Crystal  System  Method  Remark  ε(+3/+2) − E_VBM, a-La2O3 [eV]
oxygen-vacancy–nitrogen complex near the interface of an amorphous La2O3 film on amorphous SiO2  1.8 Å into the amorphous La2O3 from interface 1  TASK  one site in one model; a metastable level in HSE06; the passivant doesn't stay bonded at the defect; includes a wider rearrangement of the stack; an unsure charge correction; the same calculation in HSE06 missed its lab check  1.64